Computed values

a layer of atomic O on the Sc-terminated ScSi(010) surface, axes c < a < b, 10.3 O atoms/nm² | rev-vdW-DF2 (remark: this method missed its lab check on pure metals; metastable, as a structure with a displaced host atom lies lower) | mean adsorption energy per O atom, O taken from gaseous H₂O minus H₂, negative if exothermic: -1.73 eV